Simulation summary

monoclinic Co2Zr4AsP in No. 6 by DFT-r2SCAN -> arsenic electric field gradient (Vzz) 1.25 ×10²¹ V/m², electric field gradient asymmetry η at the arsenic nucleus 0.60, As quadrupolar coupling constant CQ (absolute value) 9.43 MHz, position of the highest-frequency peak in the arsenic NQR spectrum 4.99 MHz, phosphorus electric field gradient (Vzz) 0.40 ×10²¹ V/m², electric field gradient asymmetry η at the phosphorus nucleus 0.51
orthorhombic In2AuSr in No. 63 by DFT-r2SCAN -> plasma frequency ωp 4.07 eV, root-mean-square Fermi velocity 7.27 ×10⁵ m/s, product of electrical resistivity ρ and carrier mean free path λ 23.4 ×10⁻¹⁶ Ω m², min. plasma freq. 3.77 eV, maximum plasma frequency 4.61 eV, resistivity × MFP along the best axis 18.1 ×10⁻¹⁶ Ω m²
rhombohedral Pu3UNa4Se8 in No. 166 by r²SCAN+rVV10 -> 300 K effective density of valence-band states NV 3.1e+20 per cm³, VB1–VB2 splitting in the spin channel of the VBM 0.00 eV, depth of the opposite-spin valence-band top below the VBM 1.90 eV
trigonal Ga2Pt2PdY in No. 164 by DFT-r2SCAN -> density of states at the Fermi energy including spin-orbit interaction 0.38 per eV per atom
C13H12Cl2O6Zn in P-1 by r²SCAN+rVV10 -> dNN(H–C) 1.08 Å, dNN(C–O) 1.27 Å, dNN(C–Cl) 1.78 Å, dNN(Zn–O) 1.99 Å
Ba8PdPt2Au in P2/m by DFT-r2SCAN -> N_5d(EF) of Ba in states/(eV·Ba atom) 0.45, N_4d(EF) of Pd in states/(eV·Pd atom) 0.036, N_5d(EF) of Pt in states/(eV·Pt atom) 0.045, N_5d(EF) of Au in states/(eV·Au atom) 0.014
rhombohedral RhGeTe3 in No. 148 by r²SCAN+rVV10 -> CBM effective mass 0.31 m₀
orthorhombic LaPb2RbCl8 in No. 47 by r²SCAN+rVV10 -> n(Rb 4p) per atom summed over filled states 6.0, DOS-weighted average of E − E_VBM over occupied Rb 4p states -8.10 eV, n(Pb 6s) per atom summed over filled states 2.0, DOS-weighted average of E − E_VBM over occupied Pb 6s states -5.73 eV, n(Pb 6p) per atom summed over filled states 1.2, n(La 5d) per atom summed over filled states 1.5